## tetragonal Al8Cr4La [I4/mmm]
r2SCAN results
magnetic moment per atom: 0.0 Bohr magnetons per atom

## tetragonal ZnRb5O2Te [P4/mmm]
r²SCAN+rVV10 results
magnetic moment per atom: 0.1 Bohr magnetons per atom

## orthorhombic MnCuCsSe2 [Cmme]
r²SCAN+rVV10 results
magnetic moment per atom: 0.0 Bohr magnetons per atom

## Sc8CoZn2 [C2/m]
r2SCAN results
magnetic moment per atom: 0.0 Bohr magnetons per atom

## SrCu3O4 [P4/mmm]
r2SCAN results
magnetic moment per atom: 0.0 Bohr magnetons per atom

## Ti2VAl [Fm-3m]
r2SCAN results
magnetic moment per atom: 0.4 Bohr magnetons per atom

## triclinic Mo3CuNa4O12 [P-1]
r2SCAN results
magnetic moment per atom: 0.0 Bohr magnetons per atom

## tetragonal Al3Ni12Zr [P4/mmm]
r2SCAN results
magnetic moment per atom: 0.1 Bohr magnetons per atom

## monoclinic UBeCsS4 [P21/m]
r²SCAN+rVV10 results
magnetic moment per atom: 0.0 Bohr magnetons per atom

## tetragonal MnCuFr2Cl6 [I4/mmm]
r²SCAN+U+rVV10 results
magnetic moment per atom: 0.4 Bohr magnetons per atom

## orthorhombic YbCeSe3 [Cmcm]
r²SCAN+rVV10 results
magnetic moment per atom: 0.0 Bohr magnetons per atom

## monoclinic Mo2CuCaBa2F14 [C2/c]
r²SCAN+U results
magnetic moment per atom: 0.2 Bohr magnetons per atom

## monoclinic ZrNpCe2N4 [P2/m]
r2SCAN results
magnetic moment per atom: 0.0 Bohr magnetons per atom

## Zr4CoAl [P4/mcc]
r2SCAN results
magnetic moment per atom: 0.0 Bohr magnetons per atom

## rhombohedral TiNiBi2O6 [R3]
r²SCAN+U results
magnetic moment per atom: 0.0 Bohr magnetons per atom

## MnPd12Ga3 [P4/mmm]
r2SCAN results
magnetic moment per atom: 0.0 Bohr magnetons per atom

## orthorhombic GaPt2Ba5O11 [Pnma]
r2SCAN results
magnetic moment per atom: 0.1 Bohr magnetons per atom

## Ni12AlSn3 [P4/mmm]
r2SCAN results
magnetic moment per atom: 0.1 Bohr magnetons per atom

## Zr4PdGe [P4/mcc]
r2SCAN results
magnetic moment per atom: 0.0 Bohr magnetons per atom

## tetragonal CaBaF [P4/nmm]
r²SCAN+rVV10 results
magnetic moment per atom: 0.0 Bohr magnetons per atom

## RbSrPu2I8 [P2/m]
r²SCAN+U results
magnetic moment per atom: 0.9 Bohr magnetons per atom

## V3MnRh4 [Pmc21]
r2SCAN results
magnetic moment per atom: 0.1 Bohr magnetons per atom

## tetragonal Mn4Ti5Hf [P4/mmm]
r2SCAN results
magnetic moment per atom: 0.3 Bohr magnetons per atom

## Gd4IrCd [F-43m]
r2SCAN results
magnetic moment per atom: 0.6 Bohr magnetons per atom